First-principles data

A (010) slab of ordered In₀.₅Ga₀.₅N [Pmc2₁] (11.6 Å film) was studied in LDA, where its ionization energy equals 5.04 eV.